- InGaZnO$_4$ (amorphous, low density, 4.75 g/cm³), O atom (bonded to 2 In and 1 Ga at 1.85 to 2.15 Å), non-defective cell, melt-quench realization 5: r2SCAN with semicore states (remark: such values missed their lab check; a learned potential made the glass) ¹⁷O NMR quadrupolar coupling parameter C_Q 4.73 MHz